AlCl3 adsorbed on the clean Re(0001) surface, coverage 0.95 per nm², intact by rev-vdW-DF2 -> shortest bond from adsorbate Al to surface Re 2.68 Å